Computed values

Within transition-state theory on RPBE//r2SCAN+rVV10, the reaction F* + BF2* → BF3 (ligand's removal by a reducing agent's fragment; following BF3 → BF2* + F*; the grafted B is bonded to one Al of the surface) on Al(111) clean surface (1.10 nm² cell) (remark: not checked against measurements) is found to have a log₁₀ of the first-order rate constant for barrier crossing at 100 °C, in s⁻¹ of 10.8, a log₁₀ of the first-order rate constant for barrier crossing at 200 °C, in s⁻¹ of 11.0, a log₁₀ of the first-order rate constant for barrier crossing at 300 °C, in s⁻¹ of 11.2 and a log₁₀ of the first-order rate constant for barrier crossing at 400 °C, in s⁻¹ of 11.3. The etch step (*N)2(*NH)Si(CF3) + HCl(g) → (*N)2(*NH)SiCl + CHF3(g) (HCl replacing CF3) on (0001)-oriented β-Si3N4 covered by NH2 and NH species at respective areal densities of 6.0 and 6.0 per nm² (1.50 nm² cell) was studied in transition-state theory on HSE06-D3(BJ)//r2SCAN+rVV10 with a ωB97M-V cluster correction (remark: r2SCAN+rVV10 missed its lab check on barriers; a higher saddle may lie on the way; a proton is already shared or passed in the adsorbed state), where its log₁₀ of the surface reaction rate constant k (s⁻¹) from the adsorbed state at 25 °C equals -38.5, its log₁₀ of the surface reaction rate constant k (s⁻¹) from the adsorbed state at 250 °C equals -16.0 and its log₁₀ of the surface reaction rate constant k (s⁻¹) from the adsorbed state at 600 °C equals -3.9. The reaction SH* → S* + H* (decomposition of an adsorbed fragment; the group's H moves to a surface As atom that is bonded to its site) at two bonded surface atoms (Ga-SH and As-H) on otherwise unpassivated GaAs(110) surface (1.35 nm² cell) was studied in transition-state theory on ωB97M-V//r2SCAN+rVV10 (remark: r2SCAN+rVV10 missed its lab check on barriers), where its log₁₀ of the first-order rate constant for barrier crossing at 400 °C, in s⁻¹ equals -3.9, its log₁₀ of the first-order rate constant for barrier crossing at 550 °C, in s⁻¹ equals -0.9 and its log₁₀ of the first-order rate constant for barrier crossing at 700 °C, in s⁻¹ equals 1.2. The etch step *TaOCl2 + *Cl → TaOCl3(g) (the Ta is an adatom, and takes Cl from the terrace) on Ta(110) whose terrace holds 4.9 Cl atoms per nm² (1.23 nm² cell) was studied in transition-state theory on r2SCAN+rVV10 (remark: not checked against measurements; a higher saddle may lie on the way; the products lie above the transition state), where its log10 of the barrier-crossing rate constant in s⁻¹ at 25 °C equals 1.7, its log10 of the barrier-crossing rate constant in s⁻¹ at 250 °C equals 6.6 and its log10 of the barrier-crossing rate constant in s⁻¹ at 600 °C equals 9.1. The reaction CH3* + H* → CH4(g) (recombinative desorption) at facing atoms of two dimer rows (Ge-CH3 and Ge-H) on otherwise hydrogen-terminated Ge(001) 2x1 surface (2.56 nm² cell) was studied in transition-state theory on rev-vdW-DF2//r2SCAN+rVV10 (remark: r2SCAN+rVV10 missed its lab check on barriers), where its log₁₀ of the first-order rate constant for barrier crossing at 300 °C, in s⁻¹ equals -3.8, its log₁₀ of the first-order rate constant for barrier crossing at 400 °C, in s⁻¹ equals -1.3 and its log₁₀ of the first-order rate constant for barrier crossing at 500 °C, in s⁻¹ equals 0.6. Within transition-state theory on RPBE//r2SCAN+rVV10, the reaction O-H* + Ga(NMe2)3 → O-Ga(NMe2)2* + HNMe2 (first ligand exchange) on hydroxylated monoclinic HfO2(-111), with 2.3 terminal OH and 2.3 bridging OH per nm² (1.31 nm² cell) (remark: r2SCAN+rVV10 missed its lab check on barriers; the reference surface relaxed to a lower form; the surface rearranged as it relaxed) is found to have a log10 k (s⁻¹) for barrier crossing from the adsorbed state, 100 °C of 6.6, a log10 k (s⁻¹) for barrier crossing from the adsorbed state, 200 °C of 8.1, a log10 k (s⁻¹) for barrier crossing from the adsorbed state, 300 °C of 9.0 and a log10 k (s⁻¹) for barrier crossing from the adsorbed state, 400 °C of 9.7. Within transition-state theory on rev-vdW-DF2//r2SCAN+rVV10, the etch step *Ga + *NH2 + HCl(g) + H2O(g) → *Ga-Cl + H2O(g) + NH3(g) (HCl turning NH2 into NH3, with H2O as the proton's relay) on GaN(0001) with 75% of the surface Ga atoms terminated by NH2 and 25% by NH3 (1.05 nm² cell) (remark: not checked against measurements; the polar slab has an unscreened field; the saddle may be that of another motion) is found to have a log10 of the first-order rate constant in s⁻¹ for barrier crossing from an intermediate at 25 °C of -1.4, a log10 of the first-order rate constant in s⁻¹ for barrier crossing from an intermediate at 250 °C of 5.7 and a log10 of the first-order rate constant in s⁻¹ for barrier crossing from an intermediate at 600 °C of 9.5. Within transition-state theory on RPBE//r2SCAN+rVV10, the reaction O-La(C5H5)2* + H2O → O-La(C5H5)(OH)* + CpH (co-reactant's ligand exchange; following O-H* + LaCp3 → O-La(C5H5)2* + CpH; the grafted La is bonded to two O and two OH of the surface) on α-cristobalite SiO2(101) with a single-silanol surface concentration of 4.9 × 10¹⁴ cm⁻² (1.63 nm² cell) (remark: r2SCAN+rVV10 missed its lab check on barriers; a lower path may exist) is found to have a log10 k for the surface reaction of the adsorbed reactant (k in s⁻¹, 300 °C) of 7.7 and a log10 k for the surface reaction of the adsorbed reactant (k in s⁻¹, 400 °C) of 8.7.